Calculated properties

Compound & Space group & Functional & Result \\
\hline
triclinic C$_{16}$H$_{24}$N$_{2}$NiO$_{10}$S$_{2}$ & P$\bar{1}$ & r2SCAN+rVV10 & effective density of states for holes at room temperature 3.6e+20 per cm³; energy offset ΔE to the next same-spin valence band 0.07 eV; absolute energy difference between the majority- and minority-spin VBMs 0.00 eV \\
TlCuMn2Cl8 & P-3 & r2SCAN+U+rVV10 & effective density of states for holes at room temperature 1.1e+20 per cm³; energy offset ΔE to the next same-spin valence band 0.07 eV; absolute energy difference between the majority- and minority-spin VBMs 0.51 eV \\
monoclinic C$_{6}$H$_{4}$CuN$_{6}$O$_{2}$ & P2$_{1}$/m & r2SCAN+rVV10 & effective density of states for holes at room temperature 4.1e+20 per cm³; energy offset ΔE to the next same-spin valence band 0.00 eV \\
orthorhombic Mn1 Nb1 O6 V1 & Pca2$_{1}$ & r2SCAN+U & effective density of states for holes at room temperature 3.5e+20 per cm³; energy offset ΔE to the next same-spin valence band 0.00 eV; absolute energy difference between the majority- and minority-spin VBMs 1.34 eV \\
trigonal Al1 O6 Pu1 Sr1 & P$\bar{3}$1c & DFT (r2SCAN) & effective density of states for holes at room temperature 6.7e+19 per cm³; energy offset ΔE to the next same-spin valence band 0.14 eV; absolute energy difference between the majority- and minority-spin VBMs 0.12 eV \\
(O2)PbF5 & P-1 & r2SCAN+rVV10 & effective density of states for holes at room temperature 9.2e+20 per cm³; energy offset ΔE to the next same-spin valence band 0.36 eV; absolute energy difference between the majority- and minority-spin VBMs 0.47 eV \\
K2AgPu2S6 & C2/m & r2SCAN+rVV10 & effective density of states for holes at room temperature 1.8e+20 per cm³; energy offset ΔE to the next same-spin valence band 0.00 eV; absolute energy difference between the majority- and minority-spin VBMs 0.24 eV \\
FrPuSbO6 & C2/m & DFT (r2SCAN) & effective density of states for holes at room temperature 1.9e+20 per cm³; energy offset ΔE to the next same-spin valence band 0.48 eV; absolute energy difference between the majority- and minority-spin VBMs 0.83 eV \\
cubic Cl6 Na1 Rb2 V1 & Fm$\bar{3}$m & r2SCAN+U+rVV10 & effective density of states for holes at room temperature 2.8e+20 per cm³; energy offset ΔE to the next same-spin valence band 0.06 eV; absolute energy difference between the majority- and minority-spin VBMs 0.81 eV \\
ZnV3O7 & Pnma & r2SCAN+U & effective density of states for holes at room temperature 1.4e+21 per cm³; energy offset ΔE to the next same-spin valence band 0.00 eV; absolute energy difference between the majority- and minority-spin VBMs 1.88 eV \\
AcMgPuO6 & P312 & DFT (r2SCAN) & effective density of states for holes at room temperature 8.2e+19 per cm³; energy offset ΔE to the next same-spin valence band 0.44 eV; absolute energy difference between the majority- and minority-spin VBMs 0.00 eV \\
monoclinic Cr2 Pu5 S12 & C2/m & DFT (r2SCAN) & effective density of states for holes at room temperature 5.8e+20 per cm³; energy offset ΔE to the next same-spin valence band 0.00 eV; absolute energy difference between the majority- and minority-spin VBMs 0.86 eV \\